First-principles data

Compound  Symmetry  Case  Functional  Remark  Formation energy E<sub>f</sub> [eV]
orthorhombic Hf<sub>2</sub>TiNi<sub>4</sub>Si<sub>4</sub>  Immm, no. 71  neutral Hf monovacancy, 33-atom supercell, elemental reference states  DFT (LDA)  doubtful: it includes the strain energy of another functional's geometry  4.58
tetragonal K<sub>2</sub>MgCl<sub>2</sub>I<sub>2</sub>  I4/mmm, no. 139  neutral Mg monovacancy, 35-atom supercell, elemental reference states  DFT (PBEsol)  -  5.62
orthorhombic Mg<sub>3</sub>ZnO<sub>4</sub>  Imm2, no. 44  neutral Zn monovacancy, 32-atom supercell, elemental reference states  DFT (PBEsol)  -  5.35
tetragonal Ca<sub>2</sub>ZrPd<sub>9</sub>  P4/mmm, no. 123  neutral interstitial Zr, 24-atom supercell, elemental reference states  PET-OMAD-S (machine-learned potential)  doubtful: the cell, or its vacuum, may be too small for this result  1.89